reduced-density amorphous InGaZnO₄ (ρ = 5.53 g cm⁻³), O atom (bonded to 2 In and 2 Zn; 3.44 Å from the defect) at interstitial H (charge +1; as a hydroxyl; nearest metals In at 2.6 Å, In at 2.7 Å, Zn at 2.8 Å, Zn at 3.0 Å and In at 3.1 Å) by r²SCAN (remark: not checked against measurements; a learned potential made the glass; without the cell's charged background, about 0.2 eV higher per unit of positive charge; with the core hole its sign may differ) → O 1s binding energy shift in the initial-state approximation, relative to the O mean in the pristine film 0.07 eV, initial-state O 1s core-level shift (CLS) from the same atom's binding energy in the pristine structure -0.20 eV